When hexagonal Cu3In2GaO6 (P6_3/mcm) (temperature: 300, grain: 50) is calculated with r²SCAN+U, the lattice thermal conductivity in its best direction at 300 K by the Boltzmann equation in r2SCAN+U is 17.16 W/(m K), the mean lattice thermal conductivity with one isotope of each element at 300 K by the Boltzmann equation in r2SCAN+U is 17.10 W/(m K), the share of the heat-carrying phonons' scattering that is by four-phonon collisions at 300 K by the Boltzmann equation in r2SCAN+U is 15.6 %, the free path beyond which half of the heat is carried at 300 K by the Boltzmann equation in r2SCAN+U is 157.5 nm, the lattice thermal conductivity along a at 300 K by the Boltzmann equation in r2SCAN+U is 17.16 W/(m K) and the lattice thermal conductivity along b at 300 K by the Boltzmann equation in r2SCAN+U is 17.16 W/(m K).